DFT results

Compound & Symmetry & Method & avg. 1NN shell distance (Cs site) [angstrom] \\
\hline
AgCs$_{2}$LiO$_{4}$Th & #8 & HSE06 hybrid DFT & 2.909 \\